lautite (CuAsS) (Pnma), +1.5% biaxial strain in the (001) plane by vdW-DF-cx -> calculated band gap 0.00 eV
rhombohedral PbSnP2 (No. 160) by HSE06@PBE -> calculated band gap 0.88 eV
tetragonal Dy2O2Te (No. 139), under biaxial strain of +0.75% in the (001) plane by DFT-PBE -> calculated band gap 0.00 eV
anatase TiO2 (I41/amd), +1.5% shear strain between [110] and [001] by GW (G0W0 from PBE) -> calculated band gap 3.59 eV; vs experiment: unstrained TiO2 (anatase, I41/amd): band gap 3.18 eV